DFT results

When Ga₂AgCuSc₄ (space group R3̄m, rhombohedral) is calculated with r2SCAN (remark: metallic, and in good metals electrons carry most of the heat), the ratio of bulk modulus to shear modulus is 1.88, the longitudinal elastic wave velocity (vl) is 5.31 km s⁻¹, the transverse sound velocity is 2.96 km s⁻¹, the mean acoustic wave velocity is 3.30 km s⁻¹, the Debye temperature TD is 370 K and the minimum lattice thermal conductivity κ_min is 0.89 W/m·K.